Simulation summary

RbLiPb$_{2}$S$_{3}$ (Cm) by DFT-PBEsol => average nearest-neighbor distance at the 4-coordinate Rb site 3.183 angstrom